DFT results

the AlN(0001)–NbS interface was studied in r2SCAN with HSE06 band edges (remark: this method failed its lab check), where its Schottky barrier to the conduction band equals 0.68 eV and its Schottky barrier to the valence band equals 4.93 eV.

the 6H-SiC(0001)–ScNi2 interface was studied in r2SCAN with HSE06 band edges (remark: this method failed its lab check), where its Schottky barrier to the conduction band equals 1.18 eV and its Schottky barrier to the valence band equals 1.73 eV.

orthorhombic SrCaSi(100) with an orthorhombic Cu2SnTe3(010) overlayer was studied in r2SCAN+rVV10 (remark: this method failed a lab check: work of separation), where its work of interfacial separation equals 1.52 J/m2.

Within r2SCAN+rVV10, Pt(111) on InTaO4(−111) (wolframite structure) is found to have a vertical distance across the interface of 1.83 Å.

tetragonal MgF2(101) with a L12 NbIr3(111) overlayer was studied in r2SCAN+rVV10, where its shortest nearest-neighbour distance across the interface equals 2.15 Å and its interface dipole equals 0.63 eV.

Within HSE06 with spin–orbit coupling, In0.125Al0.875P/GaP on GaP(001) is found to have a conduction-band edge of GaP above that of In0.125Al0.875P of 0.541 eV, a valence-band edge of In0.125Al0.875P above that of GaP of -0.416 eV, a computed Eg(In0.125Al0.875P) of 2.093 eV and a computed Eg(GaP) of 2.218 eV.

Cd(0001) on La2SiO5(100) (X1 oxyorthosilicate structure) was studied in r2SCAN+rVV10, where its vertical distance across the interface equals 2.85 Å.

the BP(001)–Mg3La interface was studied in DFT (r2SCAN), where its interfacial energy equals -0.04 J/m2.